Computed values

Calculations on a (001)-oriented surface of PdBiSe (P213) (slab thickness = 6.4 Å) with r2SCAN yield an ionization energy of 4.7 eV.
With PBEsol, we obtain for the (001) surface of Pd8Zn2As (Immm) (6.6 Å film) a work function of 5.1 eV.